{"formula": "reaction Ti(CH3CH(CH3)O)2(NH)* → Ti(CH3CH(CH3)O)(NH)* + CH3CH(CH3)O* on N/Ti-terminated TiN(100)", "xc": "harmonic transition-state theory on RPBE//rev-vdW-DF2", "log10 of the forward rate constant in s⁻¹ (200 °C)": -5.6, "log10 of the forward rate constant in s⁻¹ (300 °C)": -2.4, "log10 of the forward rate constant in s⁻¹ (400 °C)": -0.2, "log10 of the backward rate constant in s⁻¹ (300 °C, per site at unit coverages)": 5.4}
{"formula": "LaRuSi", "sg": "P4/nmm", "case": "r2SCAN structure", "xc": "HSE06", "product ρλ of resistivity and mean free path (constant mean free path, along a) [×10⁻¹⁶ Ω m²]": 18.2, "product ρλ of resistivity and mean free path (constant mean free path, along c) [×10⁻¹⁶ Ω m²]": 12.4, "product ρλ of resistivity and mean free path (constant mean free path, from the conductivity's mean over directions) [×10⁻¹⁶ Ω m²]": 15.8}
{"formula": "hydroxylated α-cristobalite SiO2(101) with 4.9 single silanols per nm²", "case": "reaction O-HfI3* + NH3 → O-HfI2(NH2)* + HI (co-reactant's ligand exchange; following O-H* + HfI4 → O-HfI3* + HI; the grafted Hf is bonded to one O and one OH of the surface), 1.63 nm² cell", "xc": "transition-state theory on ωB97M-V//r²SCAN+rVV10", "remark": "r2SCAN+rVV10 missed its lab check on barriers; a lower path may exist; the products lie above the transition state", "log10 of the rate of crossing the barrier in s⁻¹ (from the gas at 1 Torr, per free site, 300 °C)": -4.0, "log10 of the rate of crossing the barrier in s⁻¹ (from the gas at 1 Torr, per free site, 400 °C)": -3.1, "log10 of the rate constant of crossing the barrier in s⁻¹ (from the adsorbed state, 100 °C)": -11.4, "log10 of the rate constant of crossing the barrier in s⁻¹ (from the adsorbed state, 200 °C)": -6.3, "log10 of the rate constant of crossing the barrier in s⁻¹ (from the adsorbed state, 300 °C)": -3.0, "log10 of the rate constant of crossing the barrier in s⁻¹ (from the adsorbed state, 400 °C)": -0.7}
{"formula": "F-43m GaAs host with germanium incorporated at 1.56% of the gallium lattice positions (3.4×10²⁰ cm⁻³)", "case": "periodic array of neutral dopants, at the undoped r2SCAN lattice, no spin-orbit coupling", "xc": "LAK on r²SCAN geometries", "remark": "the same calculation in HSE06 missed its lab check; the sampled k-points may miss some valleys", "optical effective mass of the electrons [m_e]": 0.192, "unscreened plasma energy [eV]": 1.57}
{"formula": "reaction Al(iPr-amd)(CH3)2* → Al(CH3)2* + iPr-amd* on Cu(111)", "case": "iPr-amd: N,N'-diisopropylacetamidinate", "xc": "RPBE//rev-vdW-DF2", "remark": "the reactant is unbound in this method, so this means little", "activation barrier from the adsorbed reactant [eV]": 1.73}
{"formula": "gaseous FeF2(CO)3⁺", "case": "sextet, cation of: tricarbonyldifluoroiron", "xc": "ωB97X-D3(BJ)", "remark": "a ground state's spin is unsure", "Hirshfeld charge on the Fe atom [e]": 0.65, "Hirshfeld charge on each F atom [e]": -0.21, "least positive Hirshfeld charge on one carbonyl ligand [e]": 0.25, "most positive Hirshfeld charge on one carbonyl ligand [e]": 0.28, "Hirshfeld spin population on the Fe atom": 4.14, "Hirshfeld spin population on each F atom": 0.32}
{"formula": "amorphous In-Zn-O with In:Zn = 1:3", "case": "O atom (bonded to 4 Zn; 3.80 Å from the defect) at an O vacancy holding one H (charge -1; as H on metal; the missing O was bonded to 1 In and 3 Zn; nearest metals Zn at 1.9 Å, Zn at 2.0 Å, Zn at 2.1 Å, In at 2.1 Å and Zn at 3.0 Å)", "xc": "r2SCAN", "remark": "not checked against measurements; a learned potential made the glass; it may ionize in a larger cell; metals trap two of the electrons, and in HSE06 such forms are almost never as stable as charge +1; without the cell's charged background, about 0.2 eV higher per unit of positive charge; with the core hole its sign may differ", "initial-state O 1s binding-energy shift (relative to its element's mean in the defect-free film) [eV]": -0.43, "initial-state O 1s binding-energy shift (relative to the same atom without the defect) [eV]": -0.36}
{"formula": "cubic diamond (carbon)", "case": "indium on a lattice site (InC), with the pure elements as reservoirs", "xc": "rev-vdW-DF2 with HSE06 band edges", "remark": "not converged with the cell's size; not checked against measurements", "formation energy with Fermi level in mid gap [eV]": 14.16, "most stable charge with Fermi level in mid gap [e]": -1}
{"formula": "(Mg, Ge)-codoped w-AlN with Mg on 16.7% and Ge on 16.7% of cation sites", "case": "stress-free, one quasi-random Al32Mg8Ge8N48 cell", "xc": "r²SCAN+rVV10", "remark": "not checked against measurements", "lattice constant a [Å]": 3.147, "lattice constant c [Å]": 5.047}
{"formula": "amorphous In-Ga-O with In:Ga = 1:2", "case": "O atom (bonded to 3 Ga; to 1 In and 2 Ga without the defect; 3.06 Å from the defect) at an O vacancy (charge 0; the missing O was bonded to 1 In and 2 Ga; nearest metals Ga at 1.6 Å, Ga at 1.8 Å, In at 2.2 Å, Ga at 3.2 Å and Ga at 3.5 Å)", "xc": "HSE06 on r²SCAN geometries", "remark": "such values missed their lab check; a learned potential made the glass", "quadrupole coupling C_Q of ¹⁷O [MHz]": 5.68}
{"formula": "bare W(110)", "case": "surface W atom (bonded to H and 10 W, and to Mo of the adsorbate; level with the adsorbate-free surface's top heavy atom) beside reacted Mo(NMe2)4 (split into C8H22MoN4 (on W) and 2 × H (on W)), coverage 0.88 per nm²", "xc": "r²SCAN ΔSCF on r²SCAN+rVV10 geometries", "remark": "its lab check passed, but had no case like this; other products may be lower", "core-level W 4f7/2 binding energy (from the Fermi level, calibrated to one measured line) [eV]": 31.05, "core-level W 4f7/2 binding-energy shift (relative to the substrate's own line) [eV]": -0.34, "initial-state part of the W 4f7/2 shift (relative to the substrate's own line) [eV]": -0.31, "final-state (screening) part of the W 4f7/2 shift (relative to the substrate's own line) [eV]": -0.03}
{"formula": "distorted cubic TaN(100) without adsorbates", "case": "C atom (bonded to H, O and 2 C) of intact adsorbed iPrOH, coverage 0.65 per nm²", "xc": "RPBE ΔSCF on r²SCAN+rVV10 geometries", "remark": "not checked against measurements; the thin slab distorts; the surface is metastable, as it has a lower form; the slab is probably too thin, so it may be 0.4 eV off; the hole is probably overscreened in this small cell", "core-level C 1s binding-energy shift (relative to C bonded to H, O and 2 C in gaseous iPrOH, after adding the adsorbate-free surface's work function) [eV]": -1.29}
{"formula": "amorphous In-Zn-O with In:Zn = 1:1", "case": "O atom (bonded to 3 In and 1 Zn at 2.05 to 2.39 Å), defect-free, quenched sample 4", "xc": "HSE06 on r²SCAN geometries", "remark": "such values missed their lab check; a learned potential made the glass", "quadrupole coupling C_Q of ¹⁷O [MHz]": 2.54}
{"formula": "reaction O2* → 2 O* on Mo/N-terminated β-Mo2N(001)", "xc": "r²SCAN+rVV10//rev-vdW-DF2", "remark": "the same calculation in rev-vdW-DF2 missed its lab check; it probably has a faster way to split; no saddle, as the path falls straight to the products; a reactant or product has no intact minimum", "energy of the proposed path's top relative to the gas-phase reactant [eV]": -3.03}
{"formula": "reaction IrCl2(NH2)(g) + e⁻ → IrCl2⁻(g) + NH2⁺(g) + e⁻", "xc": "B2GP-PLYP-D3(BJ)//ωB97X-D3(BJ)", "remark": "not checked against measurements", "thermochemical threshold energy at 0 K [eV]": 10.88}
{"formula": "second transition state in the aqueous cleavage of the Sn-O bond of Sn(OH)3-OIn(OH)2(H2O) (a cluster model of an oxide of In, Ga, Zn or Sn, such as IGZO or ITO) by H2O2 (keeping its O-O bond)", "case": "3 further explicit waters, etchant at 1 mol/L, a path on which the metal first binds the new group; at this point: H transfer", "xc": "ωB97M-V/SMD//B3LYP-D4", "Sn-O Wiberg bond order (bond to the leaving group)": 0.40, "intrinsic atomic orbital charge on the central Sn [e]": 1.94, "intrinsic atomic orbital charge on the leaving O [e]": -0.87}
{"formula": "hydroxylated monoclinic ZrO2(-111) with 4.5 bridging OH nm⁻²", "case": "reaction O-H* + Hf(NMe2)4 → O-Hf(NMe2)3* + HNMe2 (Hf(NMe2)4 = tetrakis(dimethylamido)hafnium) at a full inhibitor layer of trimethoxy(propyl)silane (bound by Si(nPr)(OMe)3 + H* → SiC5H13O2* + CH4O; 2.3 per nm²), 1.33 nm² cell, gas at 10 Pa", "xc": "transition-state theory on ωB97M-V//r²SCAN+rVV10", "remark": "not checked against measurements; from a constrained structure, not a true saddle; the final products' energy is unknown; with estimated vibrations", "log10 of the net rate per site in s⁻¹, ignoring competing reactions (150 °C)": -44.1, "log10 of the net rate per site in s⁻¹, ignoring competing reactions (250 °C)": -37.2, "log10 of the net rate per site in s⁻¹, ignoring competing reactions (350 °C)": -32.6}
{"formula": "gas-phase reaction AlHMe2 + HF → AlMe2F + H2", "xc": "transition-state theory on PBE0-D3(BJ)//ωB97M-V", "remark": "not checked against measurements; the reactants first form a complex; the barrier from the reactants' complex may be much higher", "log10 of the rate per molecule in s⁻¹ under 100 Pa of the co-reactant (300 °C)": 6.7, "log10 of the rate per molecule in s⁻¹ under 100 Pa of the co-reactant (400 °C)": 6.1}
{"formula": "cleavage of the Al–O bond by HCl in water for the Al(OH)F(H2O)-OAl(OH)2(H2O) cluster model of Al2O3", "case": "3 further explicit waters, etchant at 1 mol/L, its parts already together, a path on which the metal first binds the new group", "xc": "ωB97M-V/C-PCM//B3LYP-D4", "remark": "this method missed its lab check; the change with temperature is unreliable; the metal has fewer neighbors than in many solids, so may react far more easily than its film; the metal may hold too few waters; ωB97M-V's barriers on metals are below measured ones; forms with a further bridge, which can be much lower, were left out", "log10 of the Eyring rate per bond in s⁻¹ (80 °C, 1 mol/L of preassociated etchant)": 0.0}
{"formula": "bare α-Al2O3(0001)", "case": "ordered monolayer of the carboxylic acid C13H23F3O2 (R-COOH → RCOO* + H*, R = 12,12,12-trifluorododecyl, H* on a surface anion), 3.83 molecules per nm², 3 per cell", "xc": "optB88-vdW on rev-vdW-DF2 geometries", "remark": "not checked against measurements; includes a rearrangement of the surface; a surface atom has sunk, which raises the work function, and another form may be as low", "reaction energy per molecule (from the uncoated surface and the gas, negative if favourable) [eV]": -3.86}
{"formula": "cleavage of the Si–Ge bond by HF in water for the SiH2(GeH3)-GeH3 cluster model of SiGe", "case": "3 further explicit waters, etchant at 1 mol/L, an alternative to the lowest path found, associative path", "xc": "r²SCAN-D4/SMD//B3LYP-D4", "remark": "this method missed its lab check; ωB97M-V's barriers for Ge and SiGe are far above those from measured etch rates", "Gibbs energy barrier at 25 °C (largest rise from the reactants or any minimum reached first) [kJ/mol]": 95.7}
{"formula": "bond scission of adsorbed SiF4 that gives SiF3* and F* on iridium (111)", "xc": "RPBE//rev-vdW-DF2", "remark": "the reactant is unbound in this method, so this means little", "activation barrier from the adsorbed reactant [eV]": 1.38}
{"formula": "CH3CH(CH)NCHCNC(CH2)CH2 on the (111) surface of nickel", "xc": "rev-vdW-DF2", "net Bader charge on the adsorbate [e]": -1.21, "work function change on adsorption (one adsorbate per 1.32 nm²) [eV]": -0.93, "highest harmonic wavenumber of the adsorbate [cm-1]": 3081}
{"formula": "gas-phase dissociation Hf(MeCp) → Hf + MeCp", "xc": "PBE0-D3(BJ)//ωB97X-D3(BJ)", "remark": "not checked against measurements; an atom's spin-orbit lowering may be too small", "bond dissociation energy at 0 K [eV]": 4.21}